According to DFT-LDA, a nitrogen dopant on an oxygen site (NO) (site 1 of 3) in CdGa2O4 (cadmium gallate) [Ama2] (1 in 24) (remark: doubtful: it includes the strain energy of another functional's geometry) has a substitution energy of 4.71 eV.
According to DFT (PBEsol), a neutral vacancy on the zinc sublattice (VZn) in Fe-Ir-Zn compound Fe2IrZn [Cmmm] (32-atom cell) has a mean outward NN displacement Δr around the defect of -0.040 angstrom and a displacement d_max of the most displaced host atom of 0.085 angstrom.
At the HSE06 hybrid DFT level, a (100) slab of Ti-Ta compound TiTa [Cmmm] (4.6 Å film) shows an E_vac − EF of 4.54 eV.
According to mBEEF, neutral carbon at an interstitial site (C_{i}) in Mg-Cu-Al compound MgCu6Al [P-6m2] (24-atom cell) has a N(E) within ~0.4 eV of EF of 0.268 states/eV per atom.